Simulation summary

| Formula | Symmetry | System | Method | Remark | Result |
|---|---|---|---|---|---|
| Hf4 In1 N3 | P63/mmc | - | r²SCAN | - | G 122 GPa; E 304 GPa |
| Be1 H4 K2 | Pnma | - | r²SCAN | - | D_calc 1.51 g/cm3; formation energy ΔE_cp relative to the most competing phases -38 meV atom⁻¹; cohesive energy per atom 2.50 eV per atom |
| Al1 I6 La1 | P-1 | - | r²SCAN | - | G 2 GPa; E 6 GPa |
| KMgMnAs2 | I-4m2 | - | r²SCAN | - | maximum on-site magnetic moment 4.01 μ_B; J_s 0.37 T; magnitude of the spin polarisation P at the Fermi energy 100 %; energy by which FM order is favored over the best competing order 42 meV per magnetic atom |
| ordered BeGe0.5Si0.5As2 | I-4 | (121)-oriented surface | r²SCAN | - | γ_surf 0.99 J/m2 |
| Ba1 C1 N1 Nb1 | P4/nmm | - | GGA-PBEsol | - | G 38 GPa; E 102 GPa |
| Cl2 La2 N2 O1 Si1 | I-4 | - | r²SCAN | - | ΔE_f -2.46 eV per atom |
| Ga2 Mo1 | Cmcm | - | HSE06 | - | ΔE_f -0.21 eV per atom |
| Al7 Ir1 O48 W12 | P1 | - | r²SCAN | - | net magnetic moment μ 0.00 μ_B/atom |
| Ba4Pd2SnO8 | Immm | (001) surface, slab: large | the study of adsorption in HSE06+D4 (starting from r²SCAN's structures) | - | HSE06-D4 adsorption energy of CO -0.70 eV |
| Hf1 O30 V11 | Pm | - | r²SCAN+U | - | D_calc 3.76 g/cm3; formation energy ΔE_cp relative to the most competing phases 65 meV atom⁻¹ |
| Al7 Cu16 Sc6 | Fm-3m | - | r²SCAN | - | ΔE_f -0.40 eV per atom |
| Ga1 Ge2 Li1 Ni4 Zn4 | Imma | - | RPBE | −0.14 eV and −0.52 eV on other faces | energy of oxygen adsorption with the revised Perdew–Burke–Ernzerhof (RPBE) functional -0.31 eV |
| C2 Ni1 Ra1 | P4/nmm | - | r²SCAN+rVV10 | - | V/N 22.0 Å³/atom |
| InGaAl2O6 | C2/c | - | HSE06 | - | ΔE_f -2.38 eV per atom |
| Pd1 Re3 Ta4 | P4/mmm | (113)-oriented surface | r²SCAN | - | γ_surf 2.96 J/m2 |
| Co3 Fe4 Sc1 | P4/mmm | - | r²SCAN | - | net magnetic moment μ 0.00 μ_B/atom |
| Be1 S2 Zn1 | Pna21 | - | r²SCAN | - | net magnetic moment μ 0.00 μ_B/atom |
| Ge6 Ir8 Pb1 Si2 Sr2 Th1 | P4mm | - | r²SCAN | - | V/N 18.4 Å³/atom |
| C1 Ga3 N3 Si1 | Pm | - | r²SCAN | - | G 133 GPa; E 328 GPa |
| In1 Se2 Tb1 | R-3m | - | r²SCAN | 4f moments left out | net magnetic moment μ 0.00 μ_B/atom |
| In2 N5 Ta4 | P-6m2 | - | r²SCAN+rVV10 | - | net magnetic moment μ 0.10 μ_B/atom |
| Al1 Ni2 Si1 | P21 | - | r²SCAN | - | ΔE_f -0.57 eV per atom |
| ordered Hf0.75Zr0.25Ni | Imm2 | - | r²SCAN | - | net magnetic moment μ 0.00 μ_B/atom |